Simulation summary

* bare alpha-Al2O3 (0001), Cl atom (bonded to Nb; Cl-Nb 2.44 Å) of intact adsorbed NbCl5, coverage 0.73 per nm²: r2SCAN+rVV10 (remark: at best metastable, as a reacted form is lower) height above the adsorbate-free surface's top heavy atom 4.1 Å
* hydroxylated anatase TiO2(001), with 4.7 terminal OH per nm², C atom (bonded to N and 2 C; C-N 1.35 Å, C-C 1.40 to 1.41 Å) of intact adsorbed benzotriazole, coverage 0.78 per nm²: r2SCAN+rVV10 (remark: the real surface's full reconstruction is left out) height above the adsorbate-free surface's top heavy atom 1.8 Å
* bare MgO(100), F atom (in C4F5; bonded to C; F-C 1.37 Å) of reacted hexafluorobutadiene (split into C4F5 (on Mg and O) and F (on Mg)), coverage 0.71 per nm²: r2SCAN+rVV10 (remark: other products may be lower) height above the adsorbate-free surface's top heavy atom 3.3 Å
* bare β-Si3N4(0001), F atom (in F4Mo; bonded to Mo; F-Mo 1.83 Å; one of 2 alike) of reacted MoF6 (split into F3Mo (on N) and 3 × F (on Si)), coverage 0.67 per nm²: r2SCAN+rVV10 (remark: the surface is metastable, as it has a lower form; other products may be lower) height above the adsorbate-free surface's top heavy atom 2.2 Å
* bare bixbyite Y2O3(111), F atom (in F5Mo; bonded to Mo; F-Mo 1.86 Å) of reacted MoF6 (split into F5Mo (on O and Y) and F (on Y)), coverage 0.52 per nm²: r2SCAN+rVV10 (remark: other products may be lower) height above the adsorbate-free surface's top heavy atom 3.8 Å
* (111) face of silicon whose topmost atoms each carry a single chlorine atom, F atom (bonded to Si of the surface; F-surface Si 1.60 Å) of reacted ClF3 (split into Cl (on Si), 2 × F (on Si) and Cl2FSi (with Cl2Si from the slab, with no bond to the surface)), coverage 0.87 per nm²: r2SCAN+rVV10 (remark: other products may be lower) height above the adsorbate-free surface's top heavy atom -0.5 Å
* hydroxylated monoclinic HfO2(001) surface (7.6 bridging OH/nm²), F atom (bonded to Si; F-Si 1.59 Å; one of 2 alike) of intact adsorbed SiF4, coverage 0.95 per nm²: r2SCAN+rVV10 height above the adsorbate-free surface's top heavy atom 2.3 Å
* (101) face of alpha-cristobalite SiO2 carrying 4.9 hydroxyls per square nanometre as single silanols, C atom (in C5CrO5; bonded to O and Cr; C-O 1.15 Å, C-Cr 1.83 Å) of the adsorbed product of the step Cr(CO)6 → Cr(CO)5* + CO, coverage 0.61 per nm²: r2SCAN+rVV10 (remark: the product may have lower forms) height above the adsorbate-free surface's top heavy atom 3.4 Å
* adsorbate-free Mo(110), C atom (bonded to 3 H and C; one of 3 alike) of intact adsorbed (2,4-dimethylpentadienyl)(ethylcyclopentadienyl)ruthenium, coverage 0.89 per nm²: r2SCAN+rVV10 (remark: partly dissociated, with a bond stretched by over 18%) height above the adsorbate-free surface's top heavy atom 4.7 Å
* bare, distorted (100) surface of cubic TaN, O atom (bonded to C and Si, and to Ta of the surface; O-C 1.43 Å, O-Si 1.84 Å, O-surface Ta 2.21 Å; one of 2 alike) of intact adsorbed Si(OEt)4, coverage 0.65 per nm²: r2SCAN+rVV10 (remark: the thin slab distorts; the surface is metastable, as it has a lower form) height above the adsorbate-free surface's top heavy atom 1.6 Å